| Crystal | Symmetry | Functional | net spin moment [μB/atom] |
|---|---|---|---|
| SrCuScS3 | Cmcm, No. 63 | HSE06 | 0.00 |
| orthorhombic Sr2Ge | Pnma, No. 62 | r2SCAN+rVV10 | 0.00 |
| La2Pd3Si | Pmm2 | r2SCAN | 0.00 |
| Cd3BeTe4 | I-42m, No. 121 | HSEsol | 0.00 |